| Formula | Symmetry | Functional | Remark | MgGaAsO–MgAlAsO mixing energy (Pca21 endmembers as reference) [meV atom⁻¹] |
|---|---|---|---|---|
| ordered MgAl0.5Ga0.5AsO | Pc, monoclinic | r2SCAN+D3(BJ) | doubtful: it includes the strain energy of another functional's geometry | 0.675 |